DFT results

- AlMo3 in Pm-3n, diffusion of interstitial He: PBEsol on rescaled r²SCAN geometries (remark: not checked against measurements) migration energy for three-dimensional diffusion excluding zero-point energy 0.24 eV, ZPE-corrected 3D migration barrier (ZPE from r2SCAN) 0.23 eV
- intermediate of the gas-phase protolysis Ru(Me-amd)2(CO)2 + HI → Ru(Me-amd)I(CO)2 + HMe-amd, singlet, whose only reacting bonds are the old Ru-N and the new H-N; HMe-amd: N,N'-dimethylacetamidine, Me-amd: N,N'-dimethylacetamidinate: ωB97M-V//ωB97X-D3(BJ) (remark: not checked against measurements) H − H(separated reactants) at 298 K -68.9 kJ mol⁻¹
- Si4O5N2/Si(001), Si atom (bonded to 2 N at 1.84 to 1.85 Å and 2 Si at 2.35 to 2.54 Å; 1.5 Å from the defect's centre; 1.4 Å into the amorphous Si4O5N2 from the interface) at an N vacancy (charge +1; 1.6 Å into the amorphous Si4O5N2 from the interface) in a stack: PBEsol ΔSCF on HSE06 geometries (remark: atoms' shifts narrowly missed their lab check; one small model of the interface; the frozen core made Si's shifts 12% too large in test molecules) ΔEB(Si 2p) relative to the same atom in the defect-free system -0.01 eV, contribution of initial-state effects to the silicon 2p XPS shift compared with the same atom without the defect 0.37 eV, contribution of final-state screening to the silicon 2p XPS shift compared with the same atom without the defect -0.38 eV
- GaAs(110) surface without adsorbates, reaction Ga(CH3)3(g) → Ga(CH3)2* + CH3* (dissociative adsorption; Ga(CH3)2 goes to the As atom and CH3 to the Ga atom) at two bonded surface atoms (bare Ga and bare As), 1.35 nm² supercell: rev-vdW-DF2//r²SCAN+rVV10 (remark: not checked against measurements) reactant adsorption energy (negative if bound) -0.76 eV
- gas-phase dissociative ionization e⁻ + TeH(hmds) → Te(hmds) + H⁺ + 2 e⁻, hmds: bis(trimethylsilyl)amido: ωB97M-V//ωB97X-D3(BJ) (remark: not checked against measurements) thermochemical threshold Eth(0 K) 16.01 eV
- zinc-blende GaSb in F-43m, Sb on Ga's site, in its lowest form at each charge: HSE06 (remark: not checked against measurements) defect level E(+1/0) − Ev, hydrostatic strain with ΔV/V₀ = -1.5% 0.648 eV, ε(+1/0) − E_VBM at -2% biaxial (001) strain 0.561 eV, thermodynamic transition level ε(+1/0) relative to the valence band maximum, uniaxial stress along [110] giving -1% strain 0.574 eV, thermodynamic transition level ε(+1/0) relative to the valence band maximum, uniaxial stress along [110] giving +1% strain 0.588 eV
- IrSi in Pnma, Os diffusing by the vacancy mechanism, replacing iridium, paired with an iridium vacancy, b the shortest and c the longest axis: PBEsol on r²SCAN geometries (remark: not checked against measurements) binding energy of the solute–vacancy pair (positive values mean binding) 0.07 eV
- reaction AlH(CH3)2* → AlH(CH3)* + CH3* on Al/Sc-terminated Al3Sc(111) precovered with 2.5 (MeCp) per nm², supercell area of 2.03 nm²: harmonic transition-state theory on rev-vdW-DF2 (remark: this method missed its lab check on clean surfaces' barriers; the surface itself rearranges; the layer rearranges into a higher form than its reference, and a lower one may exist; may include a further rebuilding of the surface) log10 of the forward rate constant in s⁻¹ at 200 °C 6.8, log10 of the forward rate constant in s⁻¹ at 300 °C 7.8, log10 of the forward rate constant in s⁻¹ at 400 °C 8.5
- amorphous In-Ga oxide (In:Ga = 1:2), Ga atom (bonded to 5 O; 3.78 Å from the defect) at interstitial H (charge -1; as H on metal; nearest metals Ga at 1.6 Å, In at 2.5 Å, Ga at 2.7 Å, Ga at 2.8 Å and In at 3.5 Å): HSE06 on r²SCAN geometries (remark: such values missed their lab check; a learned potential made the glass; usually not the lowest form at this charge; includes a lasting rearrangement of the glass) ⁷¹Ga C_Q 13.2 MHz
- Ga-Zn-O in the amorphous phase (Ga:Zn at. ratio 2:1), Zn atom (bonded to 4 O; 2.75 Å from the defect) at interstitial H (charge -1; as a hydroxyl; nearest metals Ga at 2.5 Å, Zn at 2.6 Å, Ga at 2.7 Å, Zn at 2.7 Å and Zn at 2.9 Å): r²SCAN (remark: such values missed their lab check; a learned potential made the glass; metals trap two of the electrons; includes a lasting rearrangement of the glass) electric quadrupole interaction constant C_Q(⁶⁷Zn) 25.4 MHz, asymmetry ηQ of the quadrupole coupling tensor 0.69
- zinc-blende InP in F-43m, P-P pair (P_In–P_In), charge -2, C1 symmetry, local vibrational mode: the 2nd highest of 10 found about its light atoms: PBEsol at r²SCAN's lattice (remark: further local modes may be missing) harmonic mode frequency ω (64-site supercell, Brillouin zone sampled at one point) 446 cm^-1
- near-interface carbon interstitial in SiO2/4H-SiC(11-20), amorphous SiO2 side of interface 2, depth 4.6 Å, bound to 1 O and 1 Si in the +2 charge state, 1 O and 2 Si in the -2 state: HSE06 (remark: one site in one model; this method missed its lab check) isotropic C-13 hyperfine coupling of the atom with the largest spin density, charge state -1 66.6 MHz
- clean W(110), Ti atom (in I3Ti; bonded to 3 I, and to 4 W of the surface) of reacted TiI4 (split into I3Ti (on W) and I (on W)), surface concentration Γ = 0.88 nm⁻²: RPBE ΔSCF on r²SCAN+rVV10 geometries (remark: its lab check passed, but had no case like this; its calibration, in a metal, may not carry over; other products may be lower; less sure for a transition metal in a compound) EB(Ti 2p3/2) (EF = 0, calibrated to one experimental line) 454.06 eV
- solid Cu(C5H2F7N2)2 (C5H2F7N2 has SMILES N=C(C(F)=C([NH-])C(F)(F)F)C(F)(F)F), molecular crystal, sp. gr. P21/c, Z(primitive) = 4: r²SCAN-D4//rev-vdW-DF2 (remark: the same calculation in rev-vdW-DF2 missed its lab check on differences between like compounds; melting and decomposition are ignored; this method overstates metal-organics' vapor pressures, on average over tenfold) common logarithm of the equilibrium vapor pressure in Pa at 25 °C -3.3, common logarithm of the equilibrium vapor pressure in Pa at 50 °C -1.7, common logarithm of the equilibrium vapor pressure in Pa at 100 °C 0.8, common logarithm of the equilibrium vapor pressure in Pa at 150 °C 2.7, temperature giving 1 Torr saturation vapor pressure over the solid 406 K
- a Si vacancy with added 3 H near the interface of pseudomorphic Si0.5Ge0.5 on Si(001), 3.4 Å into the Si from interface 1: HISS (remark: one site in one model; the defect moves or rebonds away from this site; not checked against measurements) passivation reaction energy relative to H2 molecules, with the Fermi level at Si0.5Ge0.5 midgap (negative if exothermic) -2.84 eV
- Si3Ti5 in P63/mcm, Mn5Si3-type phase, stretched in the [10-10] direction under uniaxial stress conditions: r²SCAN lateral strain normal to both the tensile axis and [-12-10] at 15% elongation -1.7 %, lateral strain normal to both the tensile axis and [-12-10] at 17.5% elongation -2.0 %